{"formula": "Bi2Pt2O7", "sg": "Fd-3m", "case": "As substituting for Bi, 1 in 8", "xc": "WC", "remark": "doubtful: it includes the strain energy of another functional's geometry", "energy of substitution [eV]": 1.59}
{"formula": "hexagonal GST147", "sg": "#164", "case": "Rh replacing Sb (site 1 of 2), on 1 of 12 sublattice sites", "xc": "rVV10", "remark": "doubtful", "energy of substitution [eV]": 0.16}
{"formula": "ordered In0.125Ga0.375Al0.5As", "sg": "#8", "case": "Ge replacing As (site 5 of 8), on 1 of 24 sublattice sites", "xc": "PBEsol", "remark": "doubtful", "energy of substitution [eV]": 1.65}
{"formula": "Mo5Ag2", "sg": "#139", "case": "In replacing Ag, on 1 of 10 sublattice sites", "xc": "MACE-MPA-0 (machine-learned potential)", "energy of substitution [eV]": -0.71}
{"formula": "ScZr2PdCu2Al3", "sg": "#38", "case": "Au replacing Pd, on 1 of 4 sublattice sites", "xc": "PBEsol", "energy of substitution [eV]": 0.46}
{"formula": "langasite-type Ca3Al3Si2NbO14", "case": "Ga replacing Al, on 1 of 6 sublattice sites", "xc": "PET-OMat-S (machine-learned potential)", "energy of substitution [eV]": 2.98}
{"formula": "In3GaSe4", "sg": "Cm", "case": "Ge substituting for In (site 3 of 3), 1 in 12", "xc": "LDA", "remark": "doubtful: it includes the strain energy of another functional's geometry", "energy of substitution [eV]": 1.26}
{"formula": "Hf3Zr2Ge3", "sg": "#193", "case": "Sc replacing Zr, on 1 of 8 sublattice sites", "xc": "PET-MAD-S 1.6 (machine-learned potential)", "energy of substitution [eV]": 0.05}
{"formula": "CdI2-type silicon(IV) sulfide", "sg": "#164", "case": "Br replacing S, on 1 of 36 sublattice sites", "xc": "r2SCAN+D3(BJ)", "energy of substitution [eV]": 0.75}
{"formula": "In2Ga5Sb7", "sg": "#1", "case": "Sn replacing Sb (site 5 of 7), on 1 of 14 sublattice sites", "xc": "HSE06", "energy of substitution [eV]": 0.96}
{"formula": "IrBi3O7", "sg": "#63", "case": "N replacing O (site 2 of 4), on 1 of 28 sublattice sites", "xc": "SevenNet-l3i5 (machine-learned potential)", "energy of substitution [eV]": 2.63}
{"formula": "CaNiGa6", "sg": "#123", "case": "Zn replacing Ga (5-fold site), on 1 of 24 sublattice sites", "xc": "r2SCAN+rVV10", "remark": "doubtful: it includes the strain energy of another functional's geometry", "energy of substitution [eV]": 0.08}